DFT results

| formula | symmetry | case | functional | result |
|---|---|---|---|---|
| NaAg2Cl3 (100) surface | I4/mmm | slab thickness = 9.7 Å | DFT-HSE06 | theoretical smallest direct gap 3.002 eV |
| Zr4SnC2Sb (11-20) surface | P-6m2 | slab thickness = 6.7 Å | DFT-r2SCAN | density of states within about 0.2 eV of the Fermi level 0.560 states/eV per atom |